First-principles data

- amorphous Si$_{3}$N$_{4}$ surface bearing 4.3 fluorine atoms and 4.3 NH groups per square nanometer, etch step (*N)SiF3 + HF(g) + HF(g) → *NH + HF(g) + SiF4(g) (HF breaking the last Si-N back bond, with a second HF as the proton's relay; once the site has reacted with 2 HF), at the Si that starts bonded to F at 1.57, F at 1.57, F at 1.58 and N at 1.68 Å, whose 1.68 Å bond breaks, 1.16 nm² cell: r2SCAN+rVV10 (remark: not checked against measurements; a lower adsorbed state, with the proton already passed, may exist; one patch of a glass that a learned potential made; one site of one small amorphous model; the reference surface relaxed to a lower form; the surface is metastable, as it has a lower form) co-adsorption energy of both molecules before reaction (negative if bound) -1.07 eV
- dimer-reconstructed Si(100)-(2×1) surface with each dimer atom capped by one H, etch step (*Si)2(*SiH)GeF + HF(g) + H2O(g) → (*Si)2GeF2 + *SiH2 + H2O(g) (HF breaking the Ge-Si dimer bond, with H2O as the proton's relay; Ge in place of the reacting Si atom), 1.18 nm² cell: rev-vdW-DF2//r2SCAN+rVV10 (remark: not checked against measurements) co-adsorption energy of both molecules before reaction (negative if bound) -0.89 eV, reaction energy (from the separated reactants to the separated products) -0.61 eV, reaction energy (from the separated reactants to the adsorbed products, before desorption) -0.90 eV, desorption energy of the gaseous product 0.28 eV
- α-cristobalite SiO$_{2}$(101) surface with 4.9 single silanols/nm², etch step (*O)2Si(OH)2 + H2O(g) + NH3(g) → (*O)Si(OH)3 + *OH + NH3(g) (H2O breaking the Si-O back bond, with NH3 as the proton's relay; once the site has reacted with 1 H2O), 1.63 nm² cell: rev-vdW-DF2//r2SCAN+rVV10 (remark: not checked against measurements) co-adsorption energy of both molecules before reaction (negative if bound) -1.31 eV, reaction energy (from the separated reactants to the separated products) -0.08 eV, reaction energy (from the separated reactants to the separated products, at the best site found) -0.31 eV, reaction energy (from the separated reactants to the adsorbed products, before desorption) -0.84 eV
- slab of Si$_{0.5}$Ge$_{0.5}$(100) with OH and H bonded to the Si and Ge atoms of each dimer, respectively, on alternating sides of the row, etch step (*Ge)(*GeH)(*Si)Si(OH) + H2O(g) + H2O(g) → (*Ge)(*Si)Si(OH)2 + *GeH2 + H2O(g) (H2O breaking the Si-Ge dimer bond, with a second H2O as the proton's relay), at the Si that starts bonded to O at 1.66, Si at 2.36, Ge at 2.40 and Ge at 2.46 Å, whose 2.46 Å bond breaks, 1.22 nm² cell: HSE06-D3(BJ)//r2SCAN+rVV10 (remark: not checked against measurements; one random arrangement of the alloy) co-adsorption energy of both molecules before reaction (negative if bound) -1.20 eV, reaction energy (from the separated reactants to the separated products) -0.94 eV, reaction energy (from the separated reactants to the adsorbed products, before desorption) -1.55 eV, desorption energy of the gaseous product 0.61 eV
- hydrogen-passivated Ge(100)-2×1 surface with one hydrogen atom on each dimer atom, etch step (*Ge)2(*GeH)GeH + H2O(g) + H2O(g) → (*Ge)(*GeH)GeH(OH) + *GeH + H2O(g) (H2O breaking the Ge-Ge back bond, with a second H2O as the proton's relay), 1.28 nm² cell: HSE06-D3(BJ)//r2SCAN+rVV10 with a ωB97M-V cluster correction (remark: not checked against measurements) co-adsorption energy of both molecules before reaction (negative if bound) -0.62 eV, reaction energy (from the separated reactants to the separated products) 0.77 eV, reaction energy (from the separated reactants to the adsorbed products, before desorption) 0.37 eV, desorption energy of the gaseous product 0.40 eV
- chlorinated (110) face of rutile-phase TiO$_{2}$ carrying 2.6 terminally bound and 2.6 bridge-bonded chlorine atoms per nm², etch step *TiCl + *O + HF(g) + HF(g) → *TiCl-F + *O-H + HF(g) (HF splitting its H-F bond over TiCl and O, with a second HF as the proton's relay), 1.15 nm² cell: rev-vdW-DF2//r2SCAN+rVV10 (remark: not checked against measurements; includes the strain of a crowded layer; sensitive to the slab's thickness) co-adsorption energy of both molecules before reaction (negative if bound) -1.19 eV
- AlN(0001) surface with three quarters of its outermost Al atoms capped by NH$_{2}$ and the remainder by NH$_{3}$, etch step *Al + *NH2 + HF(g) + H2O(g) → *Al-F + H2O(g) + NH3(g) (HF turning NH2 into NH3, with H2O as the proton's relay), 1.00 nm² cell: HSE06-D3(BJ)//r2SCAN+rVV10 (remark: not checked against measurements; the polar slab has an unscreened field) co-adsorption energy of both molecules before reaction (negative if bound) -1.01 eV, reaction energy (from the separated reactants to the separated products) -1.55 eV, reaction energy (from the separated reactants to the adsorbed products, before desorption) 0.35 eV